Computed values

PBEsol ΔSCF on r2SCAN geometries gives the H_i-B_N complex in h-boron nitride (P63/mmc, No. 194) (at the measured lattice, charge +1, atom: B with 1 H at 1.29 Å, 2 N at 1.40 Å and 1 B at 1.84 Å, bonded to the defect's own B) (remark: such values missed their lab check, which had only other elements; less sure, as charge may have moved towards the hole) a core-level B 1s binding-energy shift (relative to the perfect crystal) of 1.28 eV.

PBEsol ΔSCF on r2SCAN+rVV10 geometries gives a B atom (in BHO; bonded to O, and to 2 O of the surface) of the adsorbed product of the step O-H* + O-B(OH)2* → (O)2B(OH)* + H2O (earlier: BCl3 binds at O-H and loses Cl as HCl, then H2O replaces the grafted group's Cl with OH, releasing HCl (twice)) on OH-terminated amorphous SiO2 (4.1 OH nm⁻²) (coverage 0.69 per nm²) (remark: not checked against measurements; one small patch, and a learned potential made the glass; the surface is metastable, as it has a lower form; the product may have lower forms) a core-level B 1s binding-energy shift (relative to B bonded to 3 Cl in gaseous BCl3) of -0.88 eV.

r2SCAN ΔSCF on r2SCAN+rVV10 geometries predicts that a B atom (in B2H5; bonded to 3 H and B, and to Al of the surface) of the adsorbed product of the step B2H6 → H* + B2H5* (B2H6 dissociates at its B-H bond) on clean Al(111) (coverage 0.91 per nm²) (remark: not checked against measurements; the product may have lower forms) has a core-level B 1s binding-energy shift (relative to B bonded to 4 H and B in gaseous B2H6, after adding the adsorbate-free surface's work function) of -3.62 eV, an initial-state part of the B 1s shift (relative to B bonded to 4 H and B in gaseous B2H6, after adding the adsorbate-free surface's work function) of -0.05 eV and a final-state (screening) part of the B 1s shift (relative to B bonded to 4 H and B in gaseous B2H6, after adding the adsorbate-free surface's work function) of -3.57 eV.